Simulation summary

Formula	Symmetry	System	Functional	Remark	Solution energy relative to the elemental solute [eV]
CrNb4S8	P6_3/mmc, #194	dilute limit of Ta doping	r2SCAN	it replaces Nb; with a chemical potential of -3.39 eV for the replaced atom	-3.29
hexagonal Ti5Si3	-	dilute limit of Ga doping	r2SCAN	it replaces Si; with a chemical potential of -2.13 eV for the replaced atom	-1.31
delta-AuSn	-	dilute limit of Ru doping	r2SCAN	it replaces Au; with a chemical potential of -0.21 eV for the replaced atom	0.01
ordered InSb0.125As0.875	F-43m, #216	dilute limit of Y doping	r²SCAN+rVV10	it replaces In; with a chemical potential of -0.4 eV for the replaced atom	-1.78
W5Si3	I4/mcm	dilute Se solute	r2SCAN	it replaces Si; with a chemical potential of -0.47 eV for the replaced atom	2.68
FeNi8	I4/mmm, #139	dilute limit of Sb doping	r2SCAN	it replaces Fe; with a chemical potential of -0.54 eV for the replaced atom	0.21
WTe2	Pmn21	dilute Al solute	r²SCAN+rVV10	it replaces W; with a chemical potential of -0.34 eV for the replaced atom	0.41
G-phase MnAl12	-	dilute limit of Co doping	r2SCAN	it replaces Mn; with a chemical potential of -0.93 eV for the replaced atom	-0.85